amorphous SiO2 with 4.1 OH per nm², reaction [C6H5O3P]H* + MoCl5 → [C6H5O3P]MoCl4* + HCl at a full inhibitor layer of phenylphosphonic acid (bound by PhPO3H2 + OH* → PC6H6O3* + H2O; 3.4 per nm²), less one molecule per cell,, 1.45 nm² cell, gas at 10 Pa | transition-state theory on HSE06-D3(BJ)//r2SCAN+rVV10 (remark: not checked against measurements; from a constrained structure, not a true saddle; one patch of a glass that a learned potential made; the products lie above the transition state; the slab has a lower form; with estimated vibrations) | Arrhenius activation energy of the reaction from the adsorbed state (400 °C): 1.69 eV | log10 of the rate constant of the reaction from the adsorbed state in s⁻¹ (400 °C): 0.5 | log10 of the reaction probability per collision (400 °C): -4.5
monoclinic zirconia (P21/c), substitutional carbon on the oxygen site neighboring hydrogen at an interstitial site, charge 0, spin 1/2, on the O site with 3 Zr at a mean 2.09 Å, about C1 symmetry, nucleus: Zr with 6 O at 2.10 to 2.24 Å, 1 C at 2.21 Å and 1 H at 2.25 Å, 2.21 Å from the atom with the most spin | HSE06 (remark: this charge is never the stable one; the sign means little, as η is near 1) | quadrupole coupling eQVzz/h of ⁹¹Zr: 20.0 MHz | field-gradient asymmetry η: 0.94
EtCp adsorbed on Co(0001) | RPBE//rev-vdW-DF2 (remark: the same calculation in rev-vdW-DF2 missed its lab check) | formation energy (against CH4(g) and H2(g)): 7.89 eV
gas-phase ion-pair formation e⁻ + TiCl3(NHMe) → TiCl2(NHMe)⁺ + Cl⁻ + e⁻ | r2SCAN-D4//ωB97X-D3(BJ) (remark: not checked against measurements) | thermochemical threshold energy at 0 K: 8.32 eV
an O vacancy near the interface of amorphous HfO2 on amorphous InGaZn4O7, 5.5 Å into the amorphous InGaZn4O7 from interface 1, at a site bonded to 1 In + 3 Zn | TASK (remark: one site in one model; a metastable level in HSE06; not converged with the cell's size; the same calculation in HSE06 missed its lab check) | transition level above valence band of amorphous InGaZn4O7 (+1/0): 1.11 eV
5-layer stack of WSe2 in AbA BcB CbC BcB CaC stacking, stacking written from the bottom layer up, anion sites capitalized | optB86b-vdW (remark: not checked against measurements) | lattice constant (fixed at the lone layer's): 3.297 Å | interlayer binding energy (per interface): 25.13 meV/Å² | electrostatic potential step (vacuum above minus below): -101.5 mV | out-of-plane 2D polarization (positive upward): -0.899 pC/m
germanium, migration of the chromium interstitial, path: the lowest for long-range travel, charge +1 | r2SCAN (remark: this method missed its lab check) | migration volume (positive if pressure raises the barrier): 5.5 Å³ | slope of the migration barrier with tensile biaxial strain in the (001) plane: -32 meV/% | slope of the migration barrier with tensile strain under uniaxial stress along [110] (minimum over orientations): -24 meV/% | slope of the migration barrier with tensile strain under uniaxial stress along [110] (maximum over orientations): -7 meV/%
Ta2Se8I (I422), relaxed using the r2SCAN functional | LAK + Boltzmann transport with a constant mean free path (remark: not checked against measurements; without dispersion, so weakly bound layers or chains may lie too far apart) | transverse orbital magnetoresistance Δρ/ρ (averaged over three axes, with field times mean free path at 100 T nm): 4.6 % | transverse orbital magnetoresistance Δρ/ρ (averaged over three axes, with field times mean free path at 1000 T nm): 48 % | longitudinal orbital magnetoresistance Δρ/ρ (averaged over three axes, with field times mean free path at 100 T nm): 3.9 % | longitudinal orbital magnetoresistance Δρ/ρ (averaged over three axes, with field times mean free path at 1000 T nm): 54 %
beta-silicon nitride (P63/m), substitutional phosphorus on the silicon site, net magnetization 1 μB (q = 0), 0 μB (q = -1), metastable geometry for q = 0 | HISS (remark: one charge is never the lowest (negative U); it has rearranged away from the named sites; one vibration describes it poorly; such barriers missed their lab check, and real ones can be far lower) | classical capture barrier from the configuration-coordinate curves (electron capture at charge 0): 0.00 eV | Marcus capture barrier (electron capture at charge 0): 0.01 eV | Marcus capture barrier (hole capture at charge -1): 0.13 eV
the gas-phase dissociation Te(iPr) → Te + iPr | B2GP-PLYP-D3(BJ)//ωB97X-D3(BJ) (remark: not checked against measurements; a structure keeps a stray imaginary mode) | bond dissociation energy at 0 K: 2.05 eV
monoclinic hafnium oxide, substitutional carbon on the oxygen site, charge +1, spin 1/2, on the O site with 3 Hf at a mean 2.08 Å, about C1 symmetry, nucleus: O with 3 Hf at 2.04 to 2.10 Å, 2.76 Å from the atom with the most spin | PBEsol on HSE06 geometries | isotropic ¹⁷O hyperfine coupling a: -9.41 MHz | axial ¹⁷O hyperfine coupling b (A∥ = a + 2b): -4.83 MHz | net spin on the atom (in its Voronoi cell): 0.033 electrons
MgO (Fm-3m), B on Mg's site next to interstitial H, charge 0 | r2SCAN (remark: such values missed their lab check) | initial-state O 1s binding-energy shift from the perfect crystal (mean over 3 atoms 1.8 Å from the defect's centre): 1.03 eV | initial-state O 1s binding-energy shift from the perfect crystal (mean over 3 atoms 2.4 Å from the defect's centre): -0.99 eV